monoclinic HfO2 in P21/c, S on O's site next to Sr on Hf's site, charge -1, spin 1/2, on the O site with 3 Hf at a mean 2.08 Å, about C1 symmetry, nucleus: Hf with 7 O at 2.06 to 2.25 Å and 1 S at 2.73 Å, 2.73 Å from the atom with the most spin by r²SCAN on HSE06 geometries (remark: this charge is never the stable one; the isotropic part lacks core polarization) -> isotropic component of the ¹⁷⁷Hf hyperfine tensor -11.2 MHz, axial part (A∥ − A<sub>iso</sub>)/2 of the ¹⁷⁷Hf hyperfine tensor 0.31 MHz